With harmonic transition-state theory on RPBE//rev-vdW-DF2, we obtain for Ti(N(CH3)2)Cl2* → TiCl2* + N(CH3)2* on the N/Ti-terminated TiN(100) surface a log10 of the rate constant of the forward reaction in s⁻¹ at 200 °C of -3.7, a log10 of the rate constant of the forward reaction in s⁻¹ at 300 °C of -0.8, a log10 of the rate constant of the forward reaction in s⁻¹ at 400 °C of 1.2 and a log10 of the backward rate constant in site⁻¹ s⁻¹ at 300 °C and unit coverages of 4.0. With CCSD(T)//ωB97X-D3(BJ), we obtain for the gas-phase dissociation BCl3(NH3) → BCl2(NH3) + Cl (remark: not checked against measurements) a dissociation energy at 0 K of 4.97 eV. With DD-PBE0 on HSE06 geometries, we obtain for Ga_Sn in rutile SnO2 (charge +1, spin 1, about C2v symmetry, nucleus: Sn with 6 O at 2.05 to 2.09 Å, 4.86 Å from the atom with the most spin, mean of 4 alike) (remark: the isotropic part lacks core polarization) an a_iso(¹¹⁹Sn) of 6.50 MHz and an anisotropic ¹¹⁹Sn hyperfine coupling constant b (A∥ = a + 2b) of -0.34 MHz. Calculations on an N atom (bonded to H and 2 C, and to Al of the surface) of intact adsorbed HNEt2 on clean (110)-oriented NiAl surface (adsorbate coverage of 1.08 per nm²) with r2SCAN+rVV10 yield an interatomic distance between bonded N and H atoms of 1.02 angstrom, a shortest N–C bond length of 1.48 angstrom, a maximum N–C bond length of 1.49 angstrom, a r(N_ads–Al_surf) of 2.11 angstrom and a vertical distance above the highest heavy atom of the adsorbate-free surface of 2.4 angstrom. Calculations on Ni randomly substituted for Al in Al3Ni2 (P-3m1) (12.0 defects per 100 lattice sites, i.e. 20% of the Al sublattice) with LDA on PBEsol geometries yield a Fermi-level DOS per atom of 0.54 states/(eV atom). Calculations on the reaction CoCl2* + Si(CH3)3* → CoCl* + SiCl(CH3)3* on Co(0001) with harmonic transition-state theory on optB88-vdW//rev-vdW-DF2 (remark: the same calculation in rev-vdW-DF2 missed its lab check on barriers; the saddle is only one stage's, and another may be higher; DFT didn't follow the whole path) yield a log₁₀(k_1/s⁻¹), forward step, per site with θ = 1 for each adsorbed reactant, T = 200 °C of -3.0, a log₁₀(k_1/s⁻¹), forward step, per site with θ = 1 for each adsorbed reactant, T = 300 °C of -0.4, a log₁₀(k_1/s⁻¹), forward step, per site with θ = 1 for each adsorbed reactant, T = 400 °C of 1.5 and a log10 of the backward rate constant in site⁻¹ s⁻¹ at 300 °C and unit coverages of 5.7. With r2SCAN, we obtain for a Ga atom (bonded to 4 O; 3.81 Å from the defect) at an O vacancy holding one H (charge +1; as H on metal; the missing O was bonded to 1 In and 2 Zn; nearest metals Zn at 2.0 Å, In at 2.1 Å, Zn at 2.3 Å, Ga at 2.8 Å and Ga at 3.0 Å) in amorphous InGaZnO4 (remark: not checked against measurements; a learned potential made the glass; without the cell's charged background, about 0.2 eV higher per unit of positive charge; with the core hole its sign may differ) an initial-state contribution to the Ga 1s binding energy shift from the average over Ga atoms in the defect-free film of 0.43 eV and an initial-state Ga 1s core-level binding energy shift relative to the same atom in the defect-free structure of 0.05 eV. Calculations on the reaction OH* + MeSO3H → O3SMe* + H2O (MeSO3H = methanesulfonic acid) on amorphous SiO2 with 4.1 OH per nm² (1.45 nm² cell, gas at 10 Pa) with transition-state theory on rev-vdW-DF2//r2SCAN+rVV10 (remark: this method missed its lab check on sticking probabilities; one patch of a glass that a learned potential made; the slab has a lower form) yield an Arrhenius activation energy referenced to the adsorbed state at 250 °C of 0.63 eV, a log10 of the surface reaction rate constant relative to the adsorbed state, k in s⁻¹, T = 250 °C of 4.9, a log10 k_r (reverse reaction, k_r in s⁻¹) at 250 °C of 8.6 and a lg of the reactive collision probability at the surface at 250 °C of -2.9. Calculations on Zr2Si (I4/mcm) with r2SCAN+rVV10//rev-vdW-DF2 yield a formation enthalpy at 298 K including harmonic vibrational contributions of -0.855 eV atom⁻¹. With PBEsol + Boltzmann transport with a constant mean free path, we obtain for Ga3Pd2La (P6/mmm) (r2SCAN-optimized geometry) (remark: the same calculation in r2SCAN missed its lab check) an ordinary low-field Hall coefficient R_H for B ∥ a at 295 K (negative for electrons) of 1.39 ×10⁻¹⁰ m³/C, a low-field ordinary Hall coefficient R_H at 295 K for B ∥ c of 0.631 ×10⁻¹⁰ m³/C and an ordinary R_H at 295 K (low-field limit, directional average, negative if electron-like) of 1.14 ×10⁻¹⁰ m³/C. Calculations on Ga diffusion by exchange with a vacancy in NiSi (Pnma) (Si-site species + V_Si pair, cell setting b < a < c, chemical-potential range cut off by elemental precipitation or spontaneous vacancies, stability against other compounds not imposed) with RPBE on r2SCAN geometries (remark: the same calculation in r2SCAN missed its lab check; an upper bound; diffusion in real samples may be far faster) yield an E_a for diffusion, equilibrium c_v, Ni-rich of 1.97 eV and an E_a for diffusion, equilibrium c_v, Si-rich of 2.90 eV. Calculations on an O atom (bonded to 3 Ga; 3.28 Å from the defect) at an O vacancy holding one H (charge -1; as H on metal; the missing O was bonded to 3 Ga; nearest metals Ga at 1.9 Å, Ga at 1.9 Å, Ga at 2.3 Å, Zn at 3.2 Å and Ga at 3.3 Å) in amorphous GaZnO_x (Ga/Zn = 2/1) with r2SCAN (remark: such values missed their lab check; a learned potential made the glass; metals trap two of the electrons, and in HSE06 such forms are almost never as stable as charge +1) yield a C_Q(¹⁷O) of 4.33 MHz and an asymmetry parameter η of the electric field gradient tensor of 0.65. With PBEsol, we obtain for tetragonal Hf0.5Zr0.5O2 in P42/nmc with Ge at 3.12% of the cation sites and uncompensated O vacancies at 3.12% of the O sites (σ = 0, single SQS configuration, Zr16Hf15GeO62) (remark: not checked against measurements) a shortest axis of the pseudocubic unit cell of 5.057 angstrom, an intermediate pseudocubic lattice constant of 5.060 angstrom and a long-axis lattice parameter of the pseudocubic cell of 5.170 angstrom. Calculations on the jump of one matrix tantalum atom into an adjacent vacant tantalum site in Ta2Si (I4/mcm) (jump distance 2.94 Å, fractional displacement (-0.17, 0.17, 0.5)) with RPBE (remark: not checked against measurements) yield a migration barrier of 2.82 eV. With CCSD(T)//ωB97X-D3(BJ), we obtain for the gas-phase ligand-exchange reaction TiI4 + Al(CH3)2Cl → TiClI3 + Al(CH3)2I (remark: not checked against measurements) a reaction enthalpy ΔH_r (298 K) of 9.3 kJ/mol. With transition-state theory on ωB97M-V//r2SCAN+rVV10, we obtain for the reaction O-H* + Hf(MeCp)2Me2 → O-Hf(MeCp)2Me* + CH4 (Hf(MeCp)2Me2 = dimethylbis(methylcyclopentadienyl)hafnium) on non-crystalline TiO2 with 4.1 surface OH groups per square nanometer (1.46 nm² slab cell, gas phase at 10 Pa) (remark: r2SCAN+rVV10 missed its lab check on sticking probabilities; one patch of a glass that a learned potential made) an Arrhenius activation energy referenced to the adsorbed state at 250 °C of 0.38 eV, a log10 of the surface reaction rate constant relative to the adsorbed state, k in s⁻¹, T = 250 °C of 8.2, a log10 k_r (reverse reaction, k_r in s⁻¹) at 250 °C of -11.6 and a lg of the reactive collision probability at the surface at 250 °C of 0.0. With PBE0-D3(BJ)//ωB97X-D3(BJ), we obtain for the Ge⁻ + N channel of DEA to gaseous GeN (parent molecule: germanium mononitride) (remark: not checked against measurements) a thermodynamic energy threshold E_thr at 0 K of 2.12 eV. With PBEsol + a wind-force scattering model, we obtain for the jump of one host Al atom into a neighboring Al vacancy in Al3V (I4/mmm) (2.78 Å jump with fractional vector -0.5, 0, -0.25, from the 2b Al site to the 4d Al site, D022 structure) (remark: the same calculation in r2SCAN missed its lab check; the scattering model may not suit this case; may be far off, as the crystal has few carriers; the calculated sign isn't robust; its sign is often wrong in transition metals) an electron-wind parameter K = ρZ_wind for I ∥ jump vector, counted negative when the wind drives the atom along the electron flow of -20 μΩ cm. With RPBE//r2SCAN+rVV10, we obtain for the reaction Br* + H* → HBr(g) (recombinative desorption) at two neighbouring rebonded atoms at a step's foot (Si-Br and Si-H) on otherwise clean Si(001)-2×1 with rebonded SB steps (4.73 nm² cell) (remark: r2SCAN+rVV10 missed its lab check on barriers; a structure isn't fully relaxed; no saddle was found; other bonds change too; the steps were kept buckled, though a level form with spins is lower in some methods) an energy barrier of 2.57 eV. With rev-vdW-DF2, we obtain for ruthenium incorporated at one Al lattice site 4.7 Å beneath the Al-terminated (001) surface of CuAl2 (θ) a Ru height above the topmost atoms of the clean surface of -4.79 angstrom, a shift of Ru from its lattice site of 0.37 angstrom, a Ru–Al nearest-neighbour distance of 2.45 angstrom, a Ru–Cu nearest-neighbour distance of 2.72 angstrom, a Bader charge on Ru of -1.48 e and a maximum host-atom displacement of 0.29 angstrom. Calculations on a Si dangling bond (backed by three Si) (charge +1; 0.9 Å into the Si from the Si/SiO2 interface at the channel's lower face; nearest its centre are Si at 0.0 Å, Si at 2.3 Å and Si at 2.3 Å) in a stack of lanthanum-doped HfO2/SiO2 on (001) silicon with PBEsol on HSE06 geometries (remark: atoms' shifts narrowly missed their lab check; one small model of the interface) yield an initial-state Si 2p binding energy shift due to the defect, for a single atom 0.0 Å from the defect centre of 1.44 eV, an initial-state contribution to the defect-induced Si 2p binding-energy shift ΔE_B of an individual atom 2.3 Å from the defect center (algebraically lower of 2 distinct shifts at that distance) of 0.47 eV, a defect-induced initial-state Si 2p binding-energy shift for one atom 2.3 Å from the defect center (higher-valued of 2 site types at that distance) of 0.72 eV, an initial-state Si 2p binding energy shift due to the defect, for a single atom 2.4 Å from the defect centre of 0.44 eV, an initial-state Si 2p binding energy shift due to the defect, for a single atom 3.1 Å from the defect centre of 0.57 eV and an initial-state O 1s binding energy shift due to the defect, for a single atom 3.2 Å from the defect centre of 0.34 eV. With RPBE//r2SCAN+rVV10, we obtain for the reaction H(surface) + 1/2 Cl2(g) → Cl(surface) + 1/2 H2(g) on 2×1-reconstructed Si0.5Ge0.5(100) surface, one H per dimer atom, after 3.3 H per square nanometre are replaced by Cl (1.23 nm² surface cell) (remark: r2SCAN+rVV10 missed its lab check on metals; one random arrangement of the alloy) a ΔE_r averaged over coverage from 0 to this value of -1.56 eV. Calculations on SiH4 adsorbed on monolayer WS2 (freestanding) (non-dissociative adsorption, θ = 0.72 nm⁻²) with r2SCAN+rVV10 (remark: not checked against measurements) yield an adsorbate binding energy E_b (more negative = stronger binding) of -0.18 eV. With r2SCAN-D4//ωB97X-D3(BJ), we obtain for gaseous TiBr⁻ (triplet, anion of: titanium monobromide) (remark: the singlet is spin-contaminated, so the true gap is probably about twice this) a singlet energy relative to the triplet (without ZPE) of 0.53 eV.